## MoGeO₄(1 1 0) surface in I4₁md, 4.5 Å film
DFT-r2SCAN results
magnetic moment: 0.00 μ_B/atom

## TlAlI₄ in P2₁/c
DFT-HSE06 results
calculated maximum bandgap in the neighbourhood of the Fermi energy: 4.423 eV
calculated highest occupied to lowest unoccupied eigenvalue gap: 4.423 eV

## purple plague (AuAl2) in Fm-3m, Ni substituting for Al, 1 in 16
HSEsol results
average DOS within approximately ±0.4 eV of the Fermi level: 0.315 states/eV per atom

## CaRuGa₂ in Pnma
DFT-PBEsol results
atomic volume: 18.4 Å³/atom

## In₂AlSb₃(0 1 0) surface in Imm2, 20.3 Å film
DFT-r2SCAN results
surface formation energy: 0.46 J m⁻²

## LaBiO₃ in P2₁/c
DFT-PBEsol results
conduction-band effective mass: 0.78 m0

## WTi2Si2C5 in R3m
DFT-r2SCAN results
unit-cell parameter a: 3.178 Å
unit-cell parameter c: 40.96 Å

## Fe₆Co₅Ni, (10-10) film, about 10 Å thick ({211} on the underlying cubic axes)
DFT-HSE06 results
magnetic moment: 2.47 μ_B/atom

## SnPbO3 in R-3
rVV10 results
remark: doubtful: it relaxed to a cell whose proportions differ from the given one's by over 8%
ΔE_f: -1.57 eV atom⁻¹

## SrLa₂(101̄0) surface in P3̄m1, 6.6 Å film
HSE12s results
average DOS within approximately ±0.2 eV of the Fermi level: 1.201 states/eV per atom

## ScCuZnAl in F4̄3m, Y_Sc center, 1 in 8
DFT-r2SCAN results
average DOS within approximately ±0.4 eV of the Fermi level: 0.275 states/eV per atom

## alpha-molybdenum diboride in P6/mmm, Cr_Mo center, 1 in 8
rMS-RPBEl results
remark: doubtful
total magnetization of the cell: 2.492 μ_B

## Au₄In₃Sb in I4/mmm, Au_Sb⁰ center, 32-atom cell
r2SCAN+SOC results
remark: doubtful
average DOS within approximately ±0.4 eV of the Fermi level: 0.362 states/eV per atom

## Ga₂B₅P₆Sb in R3m, V_P⁰ center (site 6 of 6), 42-atom cell, from the pure elements
optPBE-vdW results
remark: doubtful: it includes the strain energy of another functional's geometry
formation energy: 0.93 eV

## Fe₄CoAl, (110) film, about 8 Å thick
DFT-HSE06 results
magnetic moment: 2.15 μ_B/atom

## Ac₂MnO₂Se₂ in P1̄, V_Ac⁰ center, 28-atom cell
DSH results
calculated maximum bandgap in the neighbourhood of the Fermi energy: 1.804 eV
calculated highest occupied to lowest unoccupied eigenvalue gap: 1.804 eV
total magnetization of the cell: 1 μ_B
maximum site-projected spin moment: 4.357 μ_B

## WMoPd₄ in P4/mmm, Ta_W center, 1 in 9
DFT-r2SCAN results
unit-cell parameter a: 2.756 Å
unit-cell parameter c: 11.87 Å
average bond length at the dopant site (12 nearest neighbors): 2.763 Å
change in cell volume per atom: 0.261 %

## TiIrP in Pnma, Oᵢ⁰ center, 24-atom cell, from the pure elements
BLYP results
remark: doubtful: it includes the strain energy of another functional's geometry
formation energy: -0.07 eV

## LaCu₂Zn₄(1 0 1) surface in I4/mmm, 12.1 Å film
DFT-r2SCAN results
average DOS within approximately ±0.2 eV of the Fermi level: 0.470 states/eV per atom

## Ba₂Pt₅Au₅ in Pmmm, Pd_Au center (6-fold site), 1 in 10
DFT-PBEsol results
average DOS within approximately ±0.4 eV of the Fermi level: 0.510 states/eV per atom

## Y₂CuSe(1 0 0) surface in Cmcm, 11.6 Å film
DFT (LDA) results
calculated energy gap: 0.00 eV

## orthorhombic copper germanium selenide, Li_Ge center, 1 in 5
DFT-HSE06 results
energy of substitution: 0.13 eV

## Sc3PdAl3Si2 in P-62m, (10-10) surface, 11.4 Å film
DFT-r2SCAN results
WF: 3.31 eV

## TiMoAl₄ in I4̄m2
DFT-r2SCAN results
average DOS within approximately ±0.4 eV of the Fermi level: 0.577 states/eV per atom